DFT results

DFT-HSE06 predicts that the V_{Al}–Zr_{Al} pair in wurtzite AlN (charge 0, spin 1, about Cs symmetry, nucleus: N with 2 Al at 1.81 Å and 1 Zr at 1.95 Å, 3.31 Å from the atom with the most spin) has a ¹⁴N isotropic hyperfine coupling constant of 2.47 MHz, a dipolar hyperfine coupling T of ¹⁴N (A∥ = A_iso + 2T) of 0.96 MHz, a CQ(¹⁴N) of -1.30 MHz, an EFG asymmetry (Vxx − Vyy)/Vzz of 0.35, an atomic spin population (Voronoi partitioning) of 0.041 electrons and a spin-up minus spin-down s occupation in the atom's PAW sphere of 0.002 electrons.